The reaction O-AlMe(OiPr)* + O3 → O-Al(OiPr)(OOOMe)* (oxidant's insertion; following O-H* + AlMe2(OiPr) → O-AlMe(OiPr)* + CH4; the grafted Al is bonded to one O and one OH of the surface) on hydroxylated α-Al2O3(0001), with 15.3 bridging OH per nm² (1.37 nm² cell) was studied in HSE06-D3(BJ)//r²SCAN+rVV10 (remark: not checked against measurements), where its adsorption energy prior to reaction, negative for binding equals -0.27 eV.

a 4-atom Mg cluster on bare Ge(100), with buckled dimers (p(2×2)) (unreacted with the surface) was studied in PBEsol (remark: the same calculation in r2SCAN+rVV10 missed its lab check; an atom lies within the surface; may include a change of the surface itself; the flat form isn't level), where its E_upright/heaped − E_flat equals 0.98 eV.

Within PBEsol, InAs (F-43m) (in uniaxial strain normal to (100), lateral lattice held) is found to have a Cauchy stress at 18% tensile strain of 10.8 GPa, a Cauchy stress at 21% tensile strain of 11.9 GPa, a Cauchy stress at 24% tensile strain of 12.8 GPa, a Cauchy stress at 27% tensile strain of 13.5 GPa, a Cauchy stress at 30% tensile strain of 13.9 GPa and a Cauchy stress at 33% tensile strain of 14.2 GPa.

Within r2SCAN, one impact of a neutral 25 eV Ar atom on bare Si(100), with buckled dimers (p(2×2)) (incident at 75° from the normal, on a line that passes 1.56 Å from Si at the top and 1.55 Å from Si 0.7 Å below the top, slab at 0 K, at the moment of the greatest force on the projectile) (remark: not checked against measurements; one trajectory, not a mean) is found to have a potential energy relative to the slab at rest and the projectile at infinity of 2.98 eV.

The Sn–Ti complex (Sn(Hf)–Ti(Hf)) in monoclinic HfO2 (P21/c) (charge +1, spin 1/2, about C1 symmetry, nucleus: Ti with 7 O at 1.89 to 2.24 Å, part of the defect, 2.06 Å from the atom with the most spin) was studied in PBEsol on HSE06 geometries (remark: transition-metal guests' couplings missed their lab check; the orbital term is left out, and may be large), where its ⁴⁷Ti anisotropic hyperfine coupling b (A∥ = a + 2b) equals -0.14 MHz.

Within HSE06, the Ga–vacancy complex (Ga(Hf)–V(O)) in HfZrO4 (hafnium zirconium oxide) (Pc) (polar orthorhombic phase, Hf and Zr in alternate (001) planes, charge -2, spin 1/2, on the O site with 2 Hf and 1 Zr at a mean 2.11 Å, about C1 symmetry) is found to have a total spin-up minus spin-down population of the Ga atoms of 0.23 electrons, a total spin-up minus spin-down population of the Hf atoms of 0.13 electrons, a total spin-up minus spin-down population of the O atoms of 0.31 electrons and a total spin-up minus spin-down population of the Zr atoms of 0.32 electrons.

Within r²SCAN+rVV10, the ligand transfer F* + Al(NMe2)3 → NMe2* + AlF(NMe2)2, which hands NMe2 to a top Zn atom (originally bonded to 4 F and 1 O) on fluorinated wurtzite ZnO(10-10) with 11.9 F/nm² (1.34 nm² cell) (remark: its electronic state is in doubt; the surface is metastable, as it has a lower form) is found to have a zero-point vibrational energy correction to the barrier from the adsorbed state of -0.02 eV, a ΔZPE‡ (separated reactants → TS) of -0.02 eV and a zero-point energy correction to the pre-reaction adsorption energy of 0 eV.

the AlH3 adsorbate on the Al/Ru-terminated RuAl(110) facet was studied in detailed balance with unit sticking on rev-vdW-DF2 (remark: this method missed its lab check on binding energies), where its log10 of the thermal desorption rate constant k_des in s⁻¹ at 200 °C equals -24.8, its log10 of the thermal desorption rate constant k_des in s⁻¹ at 300 °C equals -17.8 and its log10 of the thermal desorption rate constant k_des in s⁻¹ at 400 °C equals -12.9.

Ni(tmeda)Cl2 + OH → Ni(CH3N(CH2)CH2CH2N(CH3)CH3)Cl2 + H2O in the gas phase (tmeda: tetramethylethylenediamine) was studied in ωB97X-D3(BJ) (ωB97X-V for some structures) (remark: spin-contaminated), where its entropy of the doublet transition state relative to the separated reactants at 298 K and 1 bar equals -169.3 J/(mol K) and its ΔZPE‡ (doublet, relative to separated reactants) equals -0.2 kJ/mol.

Within HSE06, Co on Si's site in 3C-SiC (F-43m) (3C polytype, charge 0, spin 1/2, about Cs symmetry, nucleus: C with 3 Si at 1.85 to 1.86 Å and 1 Co at 1.94 Å, 1.94 Å from the atom with the most spin) is found to have an A(¹³C) principal value (smallest in magnitude) of 15.6 MHz, an A(¹³C) principal value (second largest in magnitude) of 15.6 MHz, a principal ¹³C hyperfine coupling constant of largest magnitude of 52.9 MHz and a core contribution to A_iso(¹³C) of -8.38 MHz.

Cr on Ti's site in tetragonal SrTiO3 (I4/mcm) (charge 0, spin 1, about C1 symmetry) was studied in r²SCAN on HSE06 geometries (remark: some of the distortion may be the host's own), where its total spin-up minus spin-down population of the Cr atoms equals 1.87 electrons, its total spin-up minus spin-down population of the O atoms equals 0.06 electrons, its total spin-up minus spin-down population of the Sr atoms equals 0.01 electrons and its total spin-up minus spin-down population of the Ti atoms equals 0.06 electrons.

Within harmonic transition-state theory on optB88-vdW//rev-vdW-DF2, the dissociation of adsorbed HCOOH to adsorbed HCOO and H on Ir(111) with 3.1 preadsorbed acetylacetonate ligands per nm² (1.61 nm² cell, acac: acetylacetonate) (remark: the same calculation in rev-vdW-DF2 missed its lab check on clean surfaces' barriers; the layer rearranges into a lower form than its reference; the layer has a lower arrangement that the search missed; counts from the reactant's rearranged layer; the top may be too high, as its layer is in a higher form than the reactant's; the search may have missed a lower arrangement of the layer) is found to have a log10 of the forward rate constant in s⁻¹ at 200 °C of 3.6, a log10 of the forward rate constant in s⁻¹ at 300 °C of 5.0 and a log10 of the forward rate constant in s⁻¹ at 400 °C of 6.0.